Simulation summary

fluorinated monoclinic HfO2(001), with 7.6 bridging F per nm², recoil ejection of O from the surface, kick 50° from the outward normal at a random open azimuth to the O atom, which has 2 O-Hf bonds to the surface and lies 0.21 Å below the highest atom, 1.06 nm² cell at 0 K | DFT-r2SCAN | mean length of its O-Hf bonds to the surface before the kick 1.94 Å | Bader charge on the kicked O atom before the kick -1.17 e | mean Bader charge on the bonded Hf neighbors before the kick 2.65 e